{"formula": "Pt2Bi2Te5", "sg": "P-3m1", "xc": "PBEsol", "density of states within about 0.2 eV of the Fermi level [states/eV per atom]": 0.518}
{"formula": "ZrMoC2", "sg": "#166", "case": "under 9 GPa", "xc": "SCAN", "density of states within about 0.2 eV of the Fermi level [states/eV per atom]": 0.292, "mean Fermi velocity [10⁵ m/s]": 5.435}
{"formula": "Pd2GeSi", "sg": "#11", "xc": "revPBE", "density of states within about 0.2 eV of the Fermi level [states/eV per atom]": 0.250}
{"formula": "B1 indium nitride", "xc": "LDA", "density of states within about 0.2 eV of the Fermi level [states/eV per atom]": 0.036}
{"formula": "CaF2-type cobalt disilicide", "case": "under biaxial strain of -0.75% in the (111) plane", "xc": "PBE", "density of states within about 0.2 eV of the Fermi level [states/eV per atom]": 0.348, "mean Fermi velocity [10⁵ m/s]": 7.377, "energy relative to the unstrained cell [meV/atom]": 1.520, "mean in-plane stress, positive in tension [GPa]": -2.451}
{"formula": "NiCuAl2", "sg": "P4/mmm", "xc": "PBE", "density of states within about 0.2 eV of the Fermi level [states/eV per atom]": 0.226, "mean Fermi velocity [10⁵ m/s]": 9.254}
{"formula": "Mn2Co4SiSb", "sg": "#166", "xc": "PBE", "density of states within about 0.2 eV of the Fermi level [states/eV per atom]": 0.499, "spin polarisation near the Fermi level [%]": -3.55, "largest spin moment on one atom [μB]": 3.042}
{"formula": "fluorite-type AuIn2", "xc": "PBEsol", "density of states within about 0.2 eV of the Fermi level [states/eV per atom]": 0.347, "mean Fermi velocity [10⁵ m/s]": 11.42}
{"formula": "L12 TaIr3", "sg": "#221", "xc": "PBEsol", "density of states within about 0.2 eV of the Fermi level [states/eV per atom]": 0.363, "mean Fermi velocity [10⁵ m/s]": 6.063, "shear modulus (Hill average) [GPa]": 225.9, "Young's modulus (Hill average) [GPa]": 560.2, "elastic constant C11 [GPa]": 581.4, "elastic constant C12 [GPa]": 247.7}
{"formula": "HfNiSi2", "sg": "#51", "xc": "BLYP", "density of states within about 0.2 eV of the Fermi level [states/eV per atom]": 0.435}
{"formula": "VRuSi", "sg": "#216", "xc": "PBEsol", "density of states within about 0.2 eV of the Fermi level [states/eV per atom]": 1.528, "mean Fermi velocity [10⁵ m/s]": 2.246}
{"formula": "ZrTiSi4", "sg": "#22", "xc": "LDA (VWN)", "density of states within about 0.2 eV of the Fermi level [states/eV per atom]": 0.368}
{"formula": "Co2HfSi2", "sg": "#139", "case": "under 12 GPa", "xc": "PBE", "density of states within about 0.2 eV of the Fermi level [states/eV per atom]": 0.464}
{"formula": "Hf2GeSn", "sg": "#160", "xc": "r2SCAN", "density of states within about 0.2 eV of the Fermi level [states/eV per atom]": 0.412, "mean Fermi velocity [10⁵ m/s]": 4.918}
{"formula": "TiMoSe2Te2", "sg": "#187", "case": "under biaxial strain of -1.6% in the (0001) plane", "xc": "PBE+D3(BJ)", "density of states within about 0.2 eV of the Fermi level [states/eV per atom]": 0.629, "energy relative to the unstrained cell [meV/atom]": 5.152, "mean in-plane stress, positive in tension [GPa]": -1.810}
{"formula": "Cu2ZnGeTe4", "sg": "I-42m", "xc": "PBE+D3(BJ)", "remark": "doubtful", "density of states within about 0.2 eV of the Fermi level [states/eV per atom]": 0.105}
{"formula": "MgZr2P3Cl", "sg": "P4/mmm", "xc": "PBEsol", "density of states within about 0.2 eV of the Fermi level [states/eV per atom]": 0.317, "shear modulus (Hill average) [GPa]": 50.62, "Young's modulus (Hill average) [GPa]": 129.0, "elastic constant C11 [GPa]": 163.6, "elastic constant C12 [GPa]": 96.46, "elastic constant C13 [GPa]": 29.27}
{"formula": "ScB3N4", "sg": "#187", "xc": "rVV10", "density of states within about 0.2 eV of the Fermi level [states/eV per atom]": 0.265}
{"formula": "TaSi", "sg": "Cmmm", "xc": "r2SCAN", "density of states within about 0.2 eV of the Fermi level [states/eV per atom]": 0.390}
{"formula": "Li2AuSn", "sg": "F-43m", "case": "at 1.5 GPa", "xc": "PBEsol", "density of states within about 0.2 eV of the Fermi level [states/eV per atom]": 0.245, "mean Fermi velocity [10⁵ m/s]": 10.74, "Drude plasma energy (mean over directions) [eV]": 6.824, "resistivity times mean free path, ρλ (mean over directions) [10⁻¹⁶ Ω m²]": 11.71}
{"formula": "MgOsP2", "sg": "R3m", "xc": "LDA", "density of states within about 0.2 eV of the Fermi level [states/eV per atom]": 0.910, "mean Fermi velocity [10⁵ m/s]": 3.194}
{"formula": "YNi2P2", "sg": "#139", "xc": "PBE", "density of states within about 0.2 eV of the Fermi level [states/eV per atom]": 0.313}
{"formula": "Pb2TiTaO6", "sg": "#123", "case": "+1.6% uniaxial deformation along [110]", "xc": "PBE", "density of states within about 0.2 eV of the Fermi level [states/eV per atom]": 0.311, "spin polarisation near the Fermi level [%]": 23.67, "energy relative to the unstrained cell [meV/atom]": 1.434, "uniaxial stress, positive in tension [GPa]": 2.394}
{"formula": "PdCu2AuSn2", "sg": "#107", "xc": "WC", "density of states within about 0.2 eV of the Fermi level [states/eV per atom]": 0.293}
{"formula": "LiCd", "sg": "#123", "case": "at the lattice parameters of LiZn", "xc": "PBE", "density of states within about 0.2 eV of the Fermi level [states/eV per atom]": 0.249, "mean Fermi velocity [10⁵ m/s]": 12.23}
{"formula": "HfCoNi2Si4", "sg": "#6", "case": "+0.8% uniaxial deformation along [100]", "xc": "PBE", "density of states within about 0.2 eV of the Fermi level [states/eV per atom]": 0.520, "energy relative to the unstrained cell [meV/atom]": 0.356, "uniaxial stress, positive in tension [GPa]": 1.151}
{"formula": "TiTaRe2", "sg": "#47", "xc": "r2SCAN", "density of states within about 0.2 eV of the Fermi level [states/eV per atom]": 0.452, "mean Fermi velocity [10⁵ m/s]": 6.427}
{"formula": "B2 nickel monoaluminide", "sg": "#221", "case": "at the lattice parameters of RuAl", "xc": "PBE", "density of states within about 0.2 eV of the Fermi level [states/eV per atom]": 0.474, "mean Fermi velocity [10⁵ m/s]": 6.836, "largest spin moment on one atom [μB]": 0.000, "Drude plasma energy (mean over directions) [eV]": 6.697, "resistivity times mean free path, ρλ (mean over directions) [10⁻¹⁶ Ω m²]": 7.880}
{"formula": "Tl2CO", "sg": "#156", "xc": "LDA", "density of states within about 0.2 eV of the Fermi level [states/eV per atom]": 0.223, "mean Fermi velocity [10⁵ m/s]": 4.333}
{"formula": "trigonal barium disilicide", "case": "shear strain of +1.5% between the [11-20] and [0001] directions", "xc": "PBE", "density of states within about 0.2 eV of the Fermi level [states/eV per atom]": 0.330, "energy relative to the unstrained cell [meV/atom]": 0.851, "shear stress [GPa]": 0.710}
{"formula": "BaMgSi", "sg": "#129", "xc": "r2SCAN", "density of states within about 0.2 eV of the Fermi level [states/eV per atom]": 0.094, "shear modulus (Hill average) [GPa]": 25.85, "Young's modulus (Hill average) [GPa]": 62.81, "elastic constant C11 [GPa]": 83.24, "elastic constant C12 [GPa]": 10.35, "elastic constant C13 [GPa]": 22.90}
{"formula": "La3Sc", "sg": "Imm2", "case": "-2.4% uniaxial strain along [010]", "xc": "BLYP", "remark": "doubtful: the average over energy may be far from the value at the Fermi level itself, and can even change the other way", "density of states within about 0.2 eV of the Fermi level [states/eV per atom]": 1.891}